DFT results

Q: What does r2SCAN+SOC give for conduction electrons in AgRhS₂ in R3̄m (remark: The undoped crystal's own electrons and holes change the coefficient by 10 μV/K or more up to 10¹⁸ per cm³ at 900 K, and the second set's often at heavier doping and lower temperature too. Those values hang on the gap, and on giving electrons and holes the same relaxation time. r2SCAN usually makes a gap too narrow. HSE06 gives these bands a gap of 1.64 eV)?
A: The thermopower S with 1e+18 carriers/cm³ at 900 K is -448 uV/K, the thermopower S with 1e+19 carriers/cm³ at 900 K is -450 uV/K, the thermopower S with 1e+20 carriers/cm³ at 900 K is -266 uV/K and the thermopower S with 1e+21 carriers/cm³ at 900 K is -112 uV/K.